Simulation summary

GGA-PBE gives a neutral O interstitial in hcp Ru (P63/mmc) (36-atom cell) a maximum host-atom displacement of 0.151 Å.